Computed values

cubic Cs4KPu3Cl12 (No. 229) by r2SCAN+U → calculated energy gap E_g in the insulating spin channel 5.73 eV
trigonal Ba3Sc2TaO9 (No. 164) by r2SCAN → calculated energy gap E_g in the insulating spin channel 4.14 eV
tetragonal Ca2FeO4 (No. 142) by r2SCAN+U → calculated energy gap E_g in the insulating spin channel 1.47 eV
tetragonal BaMn2CmO6 (No. 123) by r2SCAN+U → calculated energy gap E_g in the insulating spin channel 2.49 eV
monoclinic Na3U2NpN6 (No. 12) by r2SCAN → calculated energy gap E_g in the insulating spin channel 2.43 eV
Ag4PuF10 (I4/m) by r2SCAN → calculated energy gap E_g in the insulating spin channel 2.88 eV
triclinic MgFe4P12O36 (No. 1) by r2SCAN+U → calculated energy gap E_g in the insulating spin channel 2.84 eV
trigonal AmMg2FeH8 (No. 164) by r2SCAN → calculated energy gap E_g in the insulating spin channel 2.30 eV